Computed values

compound & space group & system & theory & remark & isotropic ⁶⁹Ga hyperfine coupling a [MHz] & axial ⁶⁹Ga hyperfine coupling b (A∥ = a + 2b) [MHz] \\
\hline
beta-Ga$_{2}$O$_{3}$ & - & ($\mathrm{In_{Ga}}$ + $\mathrm{Mg_{Ga}}$) complex, charge +1, spin 1, on the Ga site with 6 O at a mean 2.00 Å and the Ga site with 6 O at a mean 2.00 Å, about C1 symmetry, nucleus: Ga with 6 O at 1.92 to 2.12 Å, 2.12 Å from the atom with the most spin & DFT-HSE06 & the isotropic part lacks core polarization & -18.8 & 0.17 \\
zinc-blende GaAs & No. 216 & ($\mathrm{Si_{Ga}}$ + $\mathrm{H_{i}}$) complex, charge +1, spin 1/2, about C3v symmetry, nucleus: Ga with 4 As at 2.43 to 2.45 Å, 2.43 Å from the atom with the most spin, mean of 3 alike & r2SCAN on HSE06 geometries & this charge is never the stable one; the isotropic part lacks core polarization; in a test radical the isotropic part was over 25% off the all-electron value & -30.6 & -1.83 \\
wurtzite GaN & No. 186 & ($\mathrm{Mn_{Ga}}$ + $\mathrm{P_{N}}$) complex, charge +2, spin 1, about C3v symmetry, nucleus: Ga with 4 N at 1.94 to 1.98 Å, 4.82 Å from the atom with the most spin & PBEsol on HSE06 geometries & the isotropic part lacks core polarization & 0.65 & 0.23 \\